formula; case; functional; remark; result
bilayer of α-In2Se3 (fourfold side down) in AbBcA CaAbC stacking; registry given bottom first, anions in caps; r²SCAN+rVV10; "rough, as the gap is nearly or fully closed; a layer's own planes slip at some shifts, so it may keep its form only by symmetry"; "interlayer distance between facing atomic planes 3.138 Å; interlayer shear mode frequency in the rigid-layer approximation 11.5 cm⁻¹; interlayer breathing mode of rigid layers 21.9 cm⁻¹"
parallel-stacked bilayer MoS2 in AbA BcB registry; biaxial strain of +2%, stacking sequence read from the bottom up, capital letters denote anions; LDA; not checked against measurements; "interlayer distance between facing atomic planes 2.851 Å; potential step (top vacuum minus bottom vacuum) -93.6 mV; interlayer shear mode frequency in the rigid-layer approximation 26.5 cm⁻¹; interlayer breathing mode of rigid layers 39.2 cm⁻¹; splitting between the two highest valence bands at K 104 meV; site-averaged interlayer electrostatic potential difference φ_upper − φ_lower -91.5 mV"